Simulation summary

When Cu3Sn in Pmmn is calculated with LDA (remark: doubtful: it includes the strain energy of another functional's geometry), the formation energy from the elements is 0.0 eV/atom. Experiment gives it a formation enthalpy of -32.8 kJ/mol (orthorhombic Cu3Ti type).

We ran LDA on ordered Cd0.25Mg0.75Te in No. 6 and found that its formation energy from the elements is -0.7 eV/atom.

We ran PBE on CoReSi2 in No. 4 (remark: doubtful: it includes the strain energy of another functional's geometry) and found that its formation energy from the elements is -0.4 eV/atom.

We ran PET-OMat-S (machine-learned potential) on ZnCo2Fe in No. 123 and found that its formation energy from the elements is -0.1 eV/atom.

When BiMnSe2I in No. 12 is calculated with MACE-MPA-0 (machine-learned potential), the formation energy from the elements is -0.5 eV/atom.

We ran vdW-DF-C09 on a two-dimensional crystal of ZrSrTe6 in No. 38 (1-layer) and found that its formation energy from the elements is -0.7 eV/atom.

We ran PW91 on SnZr2HfO8 in No. 82 (remark: doubtful: it includes the strain energy of another functional's geometry) and found that its formation energy from the elements is -3.0 eV/atom.

When GaAlIn2O6 in No. 8 is calculated with PBEsol, the formation energy from the elements is -2.0 eV/atom.